Ag3VO4 (space group R3m)
functional: DD-r2SCANH with spin-orbit coupling
Eg^dir − Eg (DD-r2SCANH): 0.55 eV

NaNbO₃ (sodium niobate) (space group C2/c)
functional: DD-r2SCANH with spin-orbit coupling
Eg^dir − Eg (DD-r2SCANH): 0.02 eV